Simulation summary

Within DFT-PBEsol, the (101) surface of V5MoMn4 (P4/mmm) (11.3 Å film) is found to have a work function of 4.12 eV.
A sheet of Ni5GeS2 (I4/mmm) (2 layers) was studied in rVV10, where its density of states within about 0.2 eV of the Fermi level equals 0.680 states/eV per atom.
Within DFT-HSE06, the ordered In₀.₅Ga₁.₅NAs (010) surface (Cm, No. 8) (9.0 Å slab) is found to have an ionization energy of 4.79 eV.
Ta4RhCo (P4/mcc) was studied in DFT-r2SCAN, where its density of states within about 0.4 eV of the Fermi level equals 0.804 states/eV per atom.